{"formula": "rhombohedral Ta3V8Al", "sg": "R3m", "xc": "DFT (r2SCAN)", "Ta 5d projected DOS at the Fermi level (states/eV per Ta atom)": 0.76, "V 3d projected DOS at the Fermi level (states/eV per V atom)": 1.06, "Al 3p projected DOS at the Fermi level (states/eV per Al atom)": 0.11}
{"formula": "trigonal CaGaSiH", "sg": "P3m1", "xc": "DFT (r2SCAN)", "basal-plane hole effective mass [m₀]": 0.41, "hole eff. mass (c direction) [m₀]": 0.44}
{"formula": "monoclinic Tm5Ru2", "sg": "C2/c", "xc": "DFT (r2SCAN)", "mean Tm Bader volume [Å^3]": 20.3, "mean Ru Bader volume [Å^3]": 34.1}
{"formula": "RbSr2OsO5", "sg": "Immm", "xc": "r2SCAN shifted to the HSE06 gap", "computed absorption edge offset above E_g [eV]": 0.08, "direct absorption edge (α = 10 μm⁻¹) [eV]": 2.79, "direct absorption coefficient at 589 nm [per μm]": 0.00, "ideal PCE at 0.5 μm absorber thickness (direct transitions only) [%]": 8.0}
{"formula": "monoclinic MgFeCl5", "sg": "C2/c", "xc": "r2SCAN+U+rVV10", "net spin moment [μB/atom]": 0.00}
{"formula": "tetragonal Y2AuGe2", "sg": "P4/mbm", "xc": "DFT (r2SCAN)", "interband ε_2 at 3 eV": 15, "interband ε_2 at 5 eV": 9.1}
{"formula": "monoclinic Ag2Al2SnS6", "sg": "C2/m", "xc": "DFT (r2SCAN)", "computed direct band gap with SOC [eV]": 2.17}
{"formula": "monoclinic CoNb2Se6", "sg": "C2/m", "xc": "hybrid DFT (HSE06)", "computed electronic band gap [eV]": 0.00}